Calculations on a (110) slab of Mn2RuSn (space group F-43m) (4.3 Å film) with DFT-PBEsol yield an average nearest-neighbor distance of 2.582 Å, a geometric slab thickness excluding atomic radii of 3.087 Å and a smallest interatomic separation of 2.514 Å.

With MACE-MPA-0 (machine-learned potential), we obtain for a (100) slab of C2CuU (space group P4/nmm) (3.5 Å film) a γ_surf of 1.49 J m⁻².

With PET-OMat-S (machine-learned potential), we obtain for AgIn2Ni (space group Imm2) a lowest optical phonon frequency at Γ (imaginary shown as negative) of 62.78 cm⁻¹.

With DFT-PBEsol, we obtain for Ag3Cu4 (space group R-3m) an incompressibility of 140 GPa.

With N12, we obtain for a (11-20) slab of BiLiSn3Te5 (space group R3m) (6.6 Å film) (remark: doubtful: it includes the strain energy of another functional's geometry) a γ_surf of 0.30 J m⁻².

With DFT (r2SCAN), we obtain for neutral Vac_N (site 1 of 5) in Al3Ga2N5 (space group R3m) (40-atom cell, from the pure elements) a ΔEf of 4.21 eV.

Calculations on In3Al3P5Sb (space group Pm) with mBJ yield a computed largest eigenvalue gap in the neighborhood of the Fermi level of 0.861 eV and a computed highest occupied to lowest unoccupied eigenvalue gap of 0.861 eV.

With vdW-DF-cx, we obtain for S2SeTe3Zn6 (space group P1) (remark: doubtful: it includes the strain energy of another functional's geometry) a ΔE_mix vs. Cc Zn3SSe2 and Cc Zn3STe2 of 6.856 meV atom⁻¹.